DFT results

## clean Si0.5Ge0.5(001)-2×1, strained to the lattice of Si (−2.0%), reaction BH3(g) → BH2* + H* (dissociative adsorption) at the two atoms of one dimer (bare Si and bare Si), 2.36 nm² cell
rev-vdW-DF2//r2SCAN+rVV10 results
remark: r2SCAN+rVV10 missed its lab check on barriers; one random arrangement of the alloy
activation barrier (from the adsorbed state): 0.09 eV
transition-state energy (relative to the separated reactants): -1.76 eV
reverse barrier: 0.04 eV

## a-Si₃N₄ slab terminated by NH₂ (4.3 nm⁻²) and NH (4.3 nm⁻²), reaction N-H* + Hf(OtBu)4 → N-Hf(OtBu)3* + tBuOH (Hf(OtBu)4 = tetrakis(tert-butoxo)hafnium) at a full inhibitor layer of acetic acid (bound by AcOH + NH2* → C2H3O2* + NH3; 4.3 per nm²), slab cell with a surface area of 1.16 nm²
rev-vdW-DF2//r2SCAN+rVV10 results
remark: not checked against measurements; crowded by its periodic images; from a constrained structure, not a true saddle; its edge-sharing tetrahedra may be unusually reactive; one patch of a glass that a learned potential made; the slab has a lower form
activation barrier (from the adsorbed state): 2.75 eV

## Si(111), with one OH on each top Si atom, reaction O-H* + MoO2Cl2 → O-MoO2Cl* + HCl (first ligand exchange), lateral cell area of 1.15 nm²
HSE06-D3(BJ)//r2SCAN+rVV10 results
remark: r2SCAN+rVV10 missed its lab check on barriers
activation barrier (from the adsorbed state): 0.89 eV
transition-state energy (relative to the separated reactants): -0.12 eV
reverse barrier (from the adsorbed products): 0.73 eV
overall barrier (largest rise from any state to a later one, desorption included): 0.89 eV

## non-crystalline SiO₂ with 4.1 surface OH per nm², reaction O-H* + O-SiH2(NEt2)* → (O)2SiH2* + HNEt2 (later ligand exchange; following O-H* + SiH2(NEt2)2 → O-SiH2(NEt2)* + HNEt2; the grafted Si is bonded to one O of the surface), lateral cell area of 1.45 nm²
rev-vdW-DF2//r2SCAN+rVV10 results
remark: r2SCAN+rVV10 missed its lab check on barriers; may be largely strain; one patch of a glass that a learned potential made
activation barrier: 0.52 eV
reverse barrier (from the adsorbed products): 0.74 eV
overall barrier (largest rise from any state to a later one, desorption included): 0.52 eV

## (111) surface of germanium with every outermost atom terminated by a single hydrogen atom, etch step (*Ge)3GeF + H2O(g) → (*Ge)2GeF(OH) + *GeH (H2O breaking the Ge-Ge back bond), 1.25 nm² slab model
HSE06-D3(BJ)//r2SCAN+rVV10 with a ωB97M-V cluster correction results
remark: r2SCAN+rVV10 missed its lab check on barriers
activation barrier (from the adsorbed state): 2.16 eV
transition-state energy (relative to the separated reactants): 1.85 eV
reverse barrier: 1.26 eV

## TiN(100) (clean surface), reaction [C4H9S]* + WF6 → F* + [C4H9S]WF5 at a full inhibitor layer of butanethiol (bound by BuSH → C4H9S* + ½ H2; 5.6 per nm²), slab cell with a surface area of 1.78 nm²
rev-vdW-DF2//r2SCAN+rVV10 results
remark: not checked against measurements; from a constrained structure, not a true saddle; its electronic state is in doubt; the constraint may raise the top; the reference layer relaxed to a lower form; the top may be a constrained point on the way into the layer
activation barrier (from the adsorbed state): 2.01 eV

## clean surface of amorphous HfO₂, etch step F2(g) → 2 F (together on 1 Hf) (F2 breaking its F-F bond), A = 1.19 nm² per surface cell
r2SCAN+rVV10 results
remark: not checked against measurements; no saddle was found; one patch of a glass that a learned potential made
activation barrier (from the start of the path): 0.00 eV

## non-crystalline Al₂O₃ with 7.2 surface OH groups per square nanometer, reaction O-H* + PCl3 → O-PCl2* + HCl, slab cell with a surface area of 1.11 nm²
r2SCAN+rVV10 results
remark: this method missed its lab check on barriers; a lower path may exist; includes a surface proton's move; one patch of a glass that a learned potential made; other bonds change too; the slab has a lower form
activation barrier (from the adsorbed state): 0.82 eV